Computed values

Calculations on KClF6 (R-3m) with PBEsol yield a second-order elastic constant C44 of -1.25 GPa.
Calculations on VPt3 (P63/mmc) with r²SCAN yield a crystal density of 17.93 g/cm^3, a mean nearest-neighbour distance of 2.716 angstrom, a unit-cell edge length a of 5.505 angstrom, a c-axis lattice parameter of 4.489 angstrom and a smallest separation between any platinum atom and another atom of 2.709 angstrom.
Calculations on C18H12F4 (P-1) with LC-ωPBE yield a calculated energy band gap of 6.67 eV.
With PBEsol, we obtain for hexagonal LaPdGa (P-6m2) a ΔH_f of -0.81 eV/atom.